DFT results

Nb-Mo compound NbMo [Fd-3m], (311) surface, t_film = 7.7 Å by HISS -> calculated band-gap energy 0.00 eV
ordered Cs0.5K0.5C(010) [Pnma], t_film = 14.6 Å by HSE -> calculated band-gap energy 3.40 eV
V2CrS6 [C2/m], sheet, 1 layer by HSE06+D3(BJ) -> calculated band-gap energy 0.00 eV
Ba-Zn-Al compound BaZn2Al5 [Immm], (010) surface, t_film = 11.0 Å by vdW-DF2 -> calculated band-gap energy 0.00 eV
NSc3Si, (100)-oriented film, ~9 Å thick, indexed on the ordered crystal's axes, outermost Sc replaced by In by HSE03+SOC -> calculated band-gap energy 0.00 eV
AlB2-type TiB2 [P6/mmm], (10-11) surface, 6.1 Å film by HSE12s -> calculated band-gap energy 0.00 eV [expt.: bulk TiB2 (P6/mmm): band gap = 0 eV (a metal, no gap)]
La-In-Sn compound La6InSn2 [P-62m], (10-10) surface, t_film = 7.5 Å by r²SCAN -> calculated band-gap energy 0.00 eV
C3Lu2N6 [R32] by DFT-LDA -> calculated band-gap energy 3.51 eV